Task: estimate the SCAN result for a sheet of Hg6TeS3Se2.
Answer: average electron effective mass 0.23 m_0